DFT results

We ran DD-RSH-CAM on tungsten at an interstitial site in diamond-cubic Ge and found that its shortest W–Ge bond length, q = +1 is 2.48 Å and its shortest W–Ge bond length, q = 0 is 2.45 Å.
When tungsten on the silicon site in zinc blende Ge0.5Si0.5 is calculated with hybrid DFT (HSE06), the shortest W–Ge bond length, q = 0 is 2.47 Å, the off-centre displacement of the W atom at charge 0 is 0.11 Å, the shortest W–Ge bond length, q = -1 is 2.44 Å and the off-centre displacement of the W atom at charge -1 is 0.01 Å.